Calculated properties

We ran RPBE-D3(0) on r²SCAN+rVV10 geometries on a single Br atom on free-standing nanoporous graphene (one hexagon of six C atoms removed, 6 pore-edge atoms substituted by O) (remark: r2SCAN+rVV10 missed the one such barrier measured; partly strain, at r2SCAN+rVV10's lattice constant) and found that its ΔETS (permeation, pristine-sheet adatom reference) is 1.47 eV.